Calculated properties

Crystal  System  Functional  Remark  Binding energy (positive if bound) relative to 2 separate atoms of interstitial H 4.6 Å into the amorphous Al2O3 (Fermi level at mid-gap of 4H-SiC) [eV]  Binding energy (positive if bound) relative to 2 separate atoms of interstitial H 4.6 Å into the amorphous Al2O3 (Fermi level at the CBM of 4H-SiC) [eV]
(V_O + 2H) near the interface of 4H-SiC(0001) with overlying Al2O3  a-Al2O3, 0.8 Å from interface 1 with the Si-terminated (0001) face of 4H-SiC  HSE  one site in one model; includes a wider rearrangement of the stack; involves a charge that breaks a bond of the interface's own; not checked against measurements  -1.67  -5.37